Simulation summary

Within DFT-r2SCAN, the (010) surface of IrP2 (P21/c) (ending in P over Ir) is found to have a filled surface-state level above Ev of 0.63 eV and a tensile surface stress τ averaged over in-plane directions of 0.5 N/m. Within r2SCAN+U, ZnCrF6(0001) (#148) (outermost layer half a plane of Zn, subsurface 3 F) is found to have a filled surface-state level above Ev of 0.60 eV and a tensile surface stress τ averaged over in-plane directions of -0.5 N/m. Within DFT-r2SCAN, the (001) surface of Sr2Mg(BO3)2 (C2/m) (ending in Sr over 2 O) is found to have a filled surface-state level above Ev of 0.19 eV and a tensile surface stress τ averaged over in-plane directions of 0.1 N/m. Mg3ReH7(11-20) (#194) (outermost layer half a plane of H, subsurface Mg3ReH3) was studied in DFT-r2SCAN, where its filled surface-state level above Ev equals 0.47 eV and its tensile surface stress τ averaged over in-plane directions equals 0.4 N/m. The (110) surface of Nb2RuPdSn2 (I-42d) (ending in Nb2RuPdSn2 over Nb2RuPdSn2) was studied in DFT-r2SCAN, where its filled surface-state level above Ev equals 0.29 eV, its energy of the lowest unoccupied surface state below the CBM equals 0.37 eV and its tensile surface stress τ averaged over in-plane directions equals 2.0 N/m. Within DFT-r2SCAN, RbY3F10(100) (#225) (outermost layer Y, subsurface half a plane of Rb and 4 F) is found to have a filled surface-state level above Ev of 0.13 eV and a tensile surface stress τ averaged over in-plane directions of 0.4 N/m. BaLaAgS3(130) (#63) (outermost layer Ag, subsurface BaS) was studied in r2SCAN+rVV10, where its filled surface-state level above Ev equals 0.15 eV and its tensile surface stress τ averaged over in-plane directions equals 0.8 N/m. A (110)-oriented surface of lithium zinc silicate (Li2ZnSiO4) (#31) (outermost layer Zn, subsurface O) was studied in DFT-r2SCAN, where its filled surface-state level above Ev equals 0.29 eV, its energy of the lowest unoccupied surface state below the CBM equals 0.12 eV and its tensile surface stress τ averaged over in-plane directions equals -0.4 N/m.